First-principles data

Crystal & Case & Functional & Remark & Result \\
\hline
native oxide of molybdenum, modeled as amorphous MoO3 with 4.1 OH per nm² & reaction OH* + EtOH → OEt* + H2O (EtOH = ethanol), lateral cell area 1.46 nm², under 10 Pa of gas & transition-state theory on ωB97M-V//r²SCAN+rVV10 & r2SCAN+rVV10 missed its lab check on sticking probabilities; one patch of a glass that a learned potential made & log10 of the net rate per site in s⁻¹, ignoring competing reactions (150 °C) -0.7; log10 of the net rate per site in s⁻¹, ignoring competing reactions (250 °C) -0.6; log10 of the net rate per site in s⁻¹, ignoring competing reactions (350 °C) -0.6; log10 of the net rate per site in s⁻¹, ignoring competing reactions (450 °C) -0.5 \\
a-Si3N4 with 4.3 NH2/nm² and 4.3 NH/nm² & reaction N-[C4H8O]* + Ru(EtCp)(dmpd) → N-Ru(EtCp)* + [C4H8O]dmpd* (Ru(EtCp)(dmpd) = (2,4-dimethylpentadienyl)(ethylcyclopentadienyl)ruthenium) at a full inhibitor layer of butanal (bound by butanal → C4H8O*; 0.9 per nm²), lateral cell area 1.16 nm², under 10 Pa of gas & transition-state theory on HSE06-D3(BJ)//r²SCAN+rVV10 & not checked against measurements; crowded by its periodic images; from a constrained structure, not a true saddle; its edge-sharing tetrahedra may be unusually reactive; one patch of a glass that a learned potential made; the final products' energy is unknown; the slab has a lower form; with estimated vibrations & log10 of the net rate per site in s⁻¹, ignoring competing reactions (150 °C) -69.4; log10 of the net rate per site in s⁻¹, ignoring competing reactions (250 °C) -56.3; log10 of the net rate per site in s⁻¹, ignoring competing reactions (350 °C) -47.4 \\
bare Mo(110) & reaction MoCp2H2 → MoH(C5H5)2* + H* (MoCp2H2 = bis(cyclopentadienyl)dihydridomolybdenum), 1.12 nm² cell, gas at 10 Pa & transition-state theory on optB88-vdW//r²SCAN+rVV10 & r2SCAN+rVV10 missed its lab check on sticking probabilities; a lower path may exist; the adsorbed molecule has a nearly broken bond; the product isn't quite the equation's; the saddle may be that of another motion & log10 of the net rate per site in s⁻¹, ignoring competing reactions (150 °C) 4.2; log10 of the net rate per site in s⁻¹, ignoring competing reactions (250 °C) 4.2; log10 of the net rate per site in s⁻¹, ignoring competing reactions (350 °C) 4.1; log10 of the net rate per site in s⁻¹, ignoring competing reactions (450 °C) 4.1 \\
clean (100) surface of TiN & reaction [C5H7O2]* + Zr(NMe2)4 → NMe2* + [C5H7O2]Zr(NMe2)3* (Zr(NMe2)4 = tetrakis(dimethylamido)zirconium) at a full inhibitor layer of acetylacetone (enol) (bound by Hacac → C5H7O2* + ½ H2; 3.4 per nm²), less one molecule per cell,, lateral cell area 1.78 nm², under 10 Pa of gas & transition-state theory on r²SCAN+rVV10 & not checked against measurements; other bonds change too; the product can fall back, so it assumes a further step that takes 1 s; with estimated vibrations & log10 of the net rate per site in s⁻¹, ignoring competing reactions (150 °C) -14.1; log10 of the net rate per site in s⁻¹, ignoring competing reactions (250 °C) -15.3; log10 of the net rate per site in s⁻¹, ignoring competing reactions (350 °C) -16.2 \\
amorphous SiO2 with 4.1×10¹⁴ OH/cm² & reaction O-[C2H6ClSi]* + HfCl4 → O-HfCl3* + [C2H6ClSi]Cl at a full inhibitor layer of dichlorodimethylsilane (bound by SiMe2Cl2 + H* → SiC2H6Cl* + HCl; 2.8 per nm²), less one molecule per cell,, lateral cell area 1.45 nm², under 10 Pa of gas & transition-state theory on ωB97M-V//r²SCAN+rVV10 & not checked against measurements; one patch of a glass that a learned potential made; the slab has a lower form; with estimated vibrations & log10 of the net rate per site in s⁻¹, ignoring competing reactions (150 °C) -14.4; log10 of the net rate per site in s⁻¹, ignoring competing reactions (250 °C) -11.8; log10 of the net rate per site in s⁻¹, ignoring competing reactions (350 °C) -10.0 \\
pristine Ru(0001) & reaction HfCp(NMe2)3 → C11H22HfN3* + H* (by C-H scission; HfCp(NMe2)3 = (cyclopentadienyl)tris(dimethylamido)hafnium) at a full inhibitor layer of aniline (bound by aniline → C6H6N* + ½ H2; 1.9 per nm²), lateral cell area 1.57 nm², under 10 Pa of gas & transition-state theory on r²SCAN+rVV10 & not checked against measurements; assumes that the H is carried off; with estimated vibrations & log10 of the net rate per site in s⁻¹, ignoring competing reactions (150 °C) 1.9; log10 of the net rate per site in s⁻¹, ignoring competing reactions (250 °C) 0.2; log10 of the net rate per site in s⁻¹, ignoring competing reactions (350 °C) -0.9 \\
pristine W(110) & reaction Mo(C6H6)2 → Mo(C6H6)* + C6H6* at a full inhibitor layer of acetic acid (bound by AcOH → C2H3O2* + ½ H2; 7.4 per nm²), less one molecule per cell,, lateral cell area 1.48 nm², under 10 Pa of gas & transition-state theory on rev-vdW-DF2//r²SCAN+rVV10 & not checked against measurements; a lower path may exist; a structure isn't fully relaxed; a surface atom is drawn up, over an unknown barrier; from a constrained structure, not a true saddle; the final products' energy is unknown; the inhibitors move aside, over an unknown barrier; with estimated vibrations & log10 of the net rate per site in s⁻¹, ignoring competing reactions (150 °C) -100.1; log10 of the net rate per site in s⁻¹, ignoring competing reactions (250 °C) -81.2; log10 of the net rate per site in s⁻¹, ignoring competing reactions (350 °C) -68.4 \\
amorphous Al2O3 with 7.2 OH per nm² & reaction GeH4 → GeH3* + H* (with the H going to the surface's O), 1.11 nm² cell, gas at 10 Pa & transition-state theory on rev-vdW-DF2//r²SCAN+rVV10 & this method missed its lab check on sticking probabilities; includes a surface proton's move; one patch of a glass that a learned potential made; the product can fall back, so it assumes a further step that takes 1 s; the slab has a lower form; with estimated vibrations & log10 of the net rate per site in s⁻¹, ignoring competing reactions (150 °C) -13.9; log10 of the net rate per site in s⁻¹, ignoring competing reactions (250 °C) -13.5; log10 of the net rate per site in s⁻¹, ignoring competing reactions (350 °C) -13.2; log10 of the net rate per site in s⁻¹, ignoring competing reactions (450 °C) -12.9 \\
amorphous HfO2 with 6.7×10¹⁴ OH/cm² & reaction O-H* + HfCp2Me2 → O-Hf(C5H5)2Me* + CH4 (HfCp2Me2 = bis(cyclopentadienyl)dimethylhafnium) at a full inhibitor layer of butanethiol (bound by BuSH + OH* → C4H9S* + H2O; 3.3 per nm²), lateral cell area 1.19 nm², under 10 Pa of gas & transition-state theory on r²SCAN+rVV10 & not checked against measurements; a spectator ligand has slipped on or left its metal; a surface atom is drawn up, over an unknown barrier; an unconfirmed saddle; one patch of a glass that a learned potential made; the separated products may be too high; with estimated vibrations & log10 of the net rate per site in s⁻¹, ignoring competing reactions (150 °C) -22.9; log10 of the net rate per site in s⁻¹, ignoring competing reactions (250 °C) -19.1; log10 of the net rate per site in s⁻¹, ignoring competing reactions (350 °C) -16.4 \\
pristine Co(0001) & reaction MoO2Cl2 → MoOCl2* + O*, lateral cell area 0.84 nm², under 10 Pa of gas & transition-state theory on r²SCAN+rVV10 & this method missed its lab check on sticking probabilities; the product can fall back, so it assumes a further step that takes 1 s; the product is barely a minimum; with estimated vibrations & log10 of the net rate per site in s⁻¹, ignoring competing reactions (150 °C) -8.8; log10 of the net rate per site in s⁻¹, ignoring competing reactions (250 °C) -7.1; log10 of the net rate per site in s⁻¹, ignoring competing reactions (350 °C) -5.9; log10 of the net rate per site in s⁻¹, ignoring competing reactions (450 °C) -5.1 \\
a-WO3 with 4.1 OH/nm² (W native oxide model) & reaction O-H* + MoCl5 → O-MoCl4* + HCl at a full inhibitor layer of butylphosphonic acid (bound by BuPO3H2 + OH* → PC4H10O3* + H2O; 1.4 per nm²), lateral cell area 1.46 nm², under 10 Pa of gas & transition-state theory on optB88-vdW//r²SCAN+rVV10 & not checked against measurements; from a constrained structure, not a true saddle; one patch of a glass that a learned potential made; the products lie above the transition state; the separated products may be too high; with estimated vibrations & log10 of the net rate per site in s⁻¹, ignoring competing reactions (250 °C) -1.6; log10 of the net rate per site in s⁻¹, ignoring competing reactions (400 °C) -0.9; log10 of the net rate per site in s⁻¹, ignoring competing reactions (550 °C) -0.5 \\
hydroxylated m-ZrO2(-111) with 4.5 bridging OH/nm² & reaction [C4H10O3P]H* + Ru(EtCp)2 → [C4H10O3P]Ru(EtCp)* + EtCpH (Ru(EtCp)2 = bis(ethylcyclopentadienyl)ruthenium) at a full inhibitor layer of butylphosphonic acid (bound by BuPO3H2 + OH* → PC4H10O3* + H2O; 4.5 per nm²), lateral cell area 1.33 nm², under 10 Pa of gas & transition-state theory on optB88-vdW//r²SCAN+rVV10 & not checked against measurements; the reference layer relaxed to a lower form; with estimated vibrations & log10 of the net rate per site in s⁻¹, ignoring competing reactions (150 °C) -26.2; log10 of the net rate per site in s⁻¹, ignoring competing reactions (250 °C) -21.3; log10 of the net rate per site in s⁻¹, ignoring competing reactions (350 °C) -18.1 \\
pristine Cu(111) & reaction Hf(OiPr)4 → C12H27HfO4* + H* (by C-H scission; Hf(OiPr)4 = tetraisopropoxohafnium) at a full inhibitor layer of butanethiol (bound by BuSH → C4H9S* + ½ H2; 6.1 per nm²), lateral cell area 1.48 nm², under 10 Pa of gas & transition-state theory on rev-vdW-DF2//r²SCAN+rVV10 & not checked against measurements; a surface atom is drawn up, over an unknown barrier; from a constrained structure, not a true saddle; the final products' energy is unknown; with estimated vibrations & log10 of the net rate per site in s⁻¹, ignoring competing reactions (150 °C) -39.7; log10 of the net rate per site in s⁻¹, ignoring competing reactions (250 °C) -32.9; log10 of the net rate per site in s⁻¹, ignoring competing reactions (350 °C) -28.3 \\
native copper oxide modeled as Cu2O(100) with 5.6 bridging OH nm⁻² & reaction O-H* + HfCl4 → O-HfCl3* + HCl at a full inhibitor layer of 3-hexyne (bound by hexyne + H* → C6H11*; 2.8 per nm²), lateral cell area 1.43 nm², under 10 Pa of gas & transition-state theory on rev-vdW-DF2//r²SCAN+rVV10 & not checked against measurements; a higher saddle may lie on the way; an unconfirmed saddle; the rate leaves out the wait in a deeper state, so may be far too fast; with estimated vibrations & log10 of the net rate per site in s⁻¹, ignoring competing reactions (250 °C) 0.0 \\